DFT results

crystal & symmetry & method & result \\
\hline
Cr₂FeIr₉ & P4/mmm & r²SCAN & mean Bader charge (Cr) 1.15 e; mean Bader charge (Fe) 0.90 e; mean Bader charge (Ir) -0.36 e \\
AgSe2 & Pa-3 & r²SCAN & mean Bader charge (Ag) 0.41 e; mean Bader charge (Se) -0.21 e \\
La₂Rh₄PtAs₃ & P4̄m2 & r²SCAN & mean Bader charge (La) 1.58 e; mean Bader charge (Rh) -0.45 e; mean Bader charge (Pt) -0.67 e; mean Bader charge (As) -0.23 e \\
CeRuAl & Pnma & r²SCAN & mean Bader charge (Ce) 1.19 e; mean Bader charge (Ru) -2.33 e; mean Bader charge (Al) 1.14 e \\
Mg₄Au₅In & P4/mmm & r²SCAN & mean Bader charge (Mg) 1.63 e; mean Bader charge (Au) -1.42 e; mean Bader charge (In) 0.60 e \\
ScCuP₂ & Fmm2 & r²SCAN & mean Bader charge (Sc) 1.66 e; mean Bader charge (Cu) 0.18 e; mean Bader charge (P) -0.92 e \\
YRh₂Sn & P4/mmm & r²SCAN & mean Bader charge (Y) 1.66 e; mean Bader charge (Rh) -0.93 e; mean Bader charge (Sn) 0.20 e \\
FeCoPt & P6₃/mmc & r²SCAN & mean Bader charge (Fe) 0.63 e; mean Bader charge (Co) 0.22 e; mean Bader charge (Pt) -0.85 e \\
SrYAuSe₂S & Cmcm & r²SCAN & mean Bader charge (Sr) 1.55 e; mean Bader charge (Y) 1.98 e; mean Bader charge (Au) -0.19 e; mean Bader charge (Se) -1.12 e; mean Bader charge (S) -1.11 e \\
SrNF & C2/m & r²SCAN & mean Bader charge (Sr) 1.63 e; mean Bader charge (N) -0.76 e; mean Bader charge (F) -0.87 e \\
MnScInS₄ & Imma & r²SCAN & mean Bader charge (Mn) 1.31 e; mean Bader charge (Sc) 1.90 e; mean Bader charge (In) 1.38 e; mean Bader charge (S) -1.15 e \\
GdMg₂MnH₈ & P3̄m1 & r²SCAN & mean Bader charge (Gd) 1.89 e; mean Bader charge (Mg) 1.66 e; mean Bader charge (Mn) 0.11 e; mean Bader charge (H) -0.67 e \\
ThMn₄Al₈ & I4/mmm & r²SCAN & mean Bader charge (Th) 1.41 e; mean Bader charge (Mn) -0.92 e; mean Bader charge (Al) 0.28 e \\
YPu₅P₆ & C2/m & r²SCAN & mean Bader charge (Y) 1.84 e; mean Bader charge (Pu) 1.58 e; mean Bader charge (P) -1.62 e \\
Cs₆CdO₄ & P6₃mc & r2SCAN+rVV10 & mean Bader charge (Cs) 0.75 e; mean Bader charge (Cd) 1.02 e; mean Bader charge (O) -1.38 e \\
TiVMn₂ & Fm3̄m & r²SCAN & mean Bader charge (Ti) 1.14 e; mean Bader charge (V) 0.60 e; mean Bader charge (Mn) -0.87 e \\